Simulation summary

According to r²SCAN+U and HSE06, MnSrBaO4 [I4mm, No. 107] (remark: signs depend on the cell's orientation) has a piezoelectric charge coefficient d15 of -0.4 pC/N, a piezoelectric charge coefficient d31 of 0.9 pC/N and a piezoelectric charge coefficient d33 of -5.8 pC/N.
According to r²SCAN+U, UCa2K3O6 [C2/m, No. 12] (T/K = 600) has a lattice thermal conductivity κL of 2.3 W m⁻¹ K⁻¹, an isotopically pure κph of 2.3 W m⁻¹ K⁻¹, a lattice contribution to the thermal conductivity with 100 nm grains of 1.9 W m⁻¹ K⁻¹, a phononic thermal diffusivity of 0.91 mm²/s, a CV of 2.47 MJ/(m³ K) and a heat-capacity-weighted anharmonic phonon linewidth as a percentage of frequency of 4.8.
According to r²SCAN+rVV10, RhSF [P3m1, No. 156] has a minimum rhodium–sulfur bond distance d_min of 2.23 Å and a minimum rhodium–fluorine bond distance d_min of 2.24 Å.
According to r²SCAN+rVV10, N2O4 [P-1] has a ΔHf of -0.22 eV per atom.